DFT results

Within DFT (LDA), an InPd<sub>2</sub>Ba(201) slab [No. 62] is found to have a surface energy of 0.91 J/m².
SnGa<sub>2</sub>CaN<sub>4</sub> [No. 121] was studied in DFT (r2SCAN), where its density equals 5.34 g/cm³, its energy above competing phases equals 159 meV/atom and its cohesive energy equals 4.22 eV/atom.
Within r2SCANh, Sn<sub>4</sub>Cu<sub>3</sub>SrO<sub>12</sub> [No. 204] (remark: the magnetic order is undecided) is found to have a net moment of 0.15 μB per atom.
Within r2SCAN+rVV10, NaB<sub>3</sub>S<sub>5</sub> [No. 33] is found to have a bulk modulus of 38 GPa.